* CsCl-type AlFe, (110) surface, 4.0 Å film: DFT (PBE) magnetic moment per atom 1.03 Bohr magnetons per atom
* CaCr$_4$MgO$_8$ in No. 216: DFT (PBE) (remark: not the ground state) magnetic moment per atom 0.86 Bohr magnetons per atom